DFT results

We ran r²SCAN on a neutral Ta vacancy in Ta2Mo2C3 [P-1] (28-atom cell, from the pure elements) and found that its formation enthalpy is 3.4 eV. We ran PBEsol on a V_Ni^{0} center (8-fold site) in Ni2Zn3Sn2 [P6_3/mmc] (vs. pure elements, 42 atoms/cell) and found that its formation enthalpy is 1.3 eV.